DFT results

Ba2LaAuO6 (space group Fm-3m); r2SCAN; dE_g/dP: 32.5 meV/GPa; calculated band-gap deformation potential dE_g/d ln V: -4.24 eV; calculated dE_g^dir/d ln V: -4.20 eV; inverse volume compressibility: 131 GPa
La2MnFeSi4 (space group Amm2); r2SCAN; calculated electronic band gap: 0.00 eV
rhombohedral Na4BaSb2 (space group R-3m); r2SCAN+rVV10; calculated direct gap Eg,dir with spin-orbit coupling included: 1.22 eV
tetragonal Ba2AmS6 (space group P42/nmc); r2SCAN+rVV10; μ_Am: 5.51 μ_B